Formula, Symmetry, Method, Remark, Result
intermetallic YCoAl, "P-62m, No. 189", DFT-r2SCAN, -, Fermi-level density of states 0.62 per eV per atom
intermetallic MgTi2Pt3, "P4/mmm, No. 123", DFT-r2SCAN, -, magnitude of the Ti spin magnetic moment with spin-orbit coupling 0.57 μ_B
Tm2Mn2O7, Fd-3m, r2SCAN+U, 4f levels left out; 4f moments left out, pressure coefficient of the band gap dE_g/dP 25.8 meV/GPa; calculated volume deformation potential of the band gap aV -5.59 eV; calculated rate of change of the minimum vertical gap with the natural logarithm of volume -6.16 eV; logarithmic derivative of the magnetic moment with respect to volume 0.59; bulk modulus of elasticity 217 GPa
HgSnF6, R-3, DFT-r2SCAN, -, CBM effective mass 0.54 m_e
barium gallium silicide (Ba6GaSi2), "Immm, No. 71", DFT-r2SCAN, -, n(Ba 5p) per atom summed over filled states 6.0; Ba 5p-band center vs. EF (occupied states) -14.19 eV; n(Ga 4s) per atom summed over filled states 1.7; Ga 4s-band center vs. EF (occupied states) -5.18 eV; n(Ga 4p) per atom summed over filled states 3.2; Ga 4p-band center vs. EF (occupied states) -0.60 eV
intermetallic Ca3Pt3Zn, "Cmcm, No. 63", DFT-r2SCAN, -, ε2^inter(3 eV) 8.9; ε2^inter(5 eV) 6.0
InSn3Cl7, C2/m, r2SCAN+rVV10, -, atomic volume 27.8 Å3/atom
vanadium gallium tin carbide (V4GaSnC2), "P-6m2, No. 187", DFT-r2SCAN, -, vanadium 3d density of states at the Fermi energy per eV per vanadium atom 1.01; gallium 4s density of states at the Fermi energy per eV per gallium atom 0.021; gallium 4p density of states at the Fermi energy per eV per gallium atom 0.13; tin 5s density of states at the Fermi energy per eV per tin atom 0.066; tin 5p density of states at the Fermi energy per eV per tin atom 0.17; carbon 2p density of states at the Fermi energy per eV per carbon atom 0.067
intermetallic ScRhCuAl, "F-43m, No. 216", DFT-r2SCAN, -, volume-specific absorption cross-section σ_abs/V of a small sphere in H₂O (400–700 nm) 20 μm²/μm³; volume-specific absorption cross-section σ_abs/V of a small sphere in H₂O (700–1350 nm) 6.8 μm²/μm³
calcium vanadium oxide (CaV4O8), "C2/m, No. 12", r2SCAN+U, -, "hole effective mass along [100] 0.99 m_e; m*h,b 3.2 m_e; hole effective mass perpendicular to the ab plane 19 m_e"
ordered Zr0.5Ti1.5Ru, "P4/mmm, No. 123", DFT-r2SCAN, -, unscreened Drude plasma energy 3.83 eV; minimum Drude plasma frequency over polarization directions 3.07 eV; energy of the lowest plasmon mode 10.10 eV; total solar absorptance of an opaque surface 41 %; T_lum (film thickness 10 nm) 16 %; width of the hyperbolic region 0.00 eV
scandium rhodium silicide (Sc2RhSi), "Amm2, No. 38", DFT-r2SCAN, -, scandium 3d density of states at the Fermi energy per eV per scandium atom 0.62; rhodium 4d density of states at the Fermi energy per eV per rhodium atom 0.45; silicon 3p density of states at the Fermi energy per eV per silicon atom 0.56